Computed values

crystal	system	method	remark	areal density of contacts between hafnium in the film and molybdenum in the electrode [per nm²]	d_min(Hf_film–Mo_electrode) [Å]	mean separation of film Hf and electrode Mo atoms in contact across the interface [Å]
ferroelectric Pca2_1 Hf0.5Zr0.5O2(001) film sandwiched between Mo(110) electrodes under short-circuit conditions	8 cation planes thick, ordered alloy, at +1% biaxial strain, bcc Mo strained to fit the film, abrupt single-domain model, polarization counted from cubic fluorite, at the interface that the polarization points toward	r2SCAN+rVV10	not checked against measurements; the film reconstructed here	12.4	2.98	3.23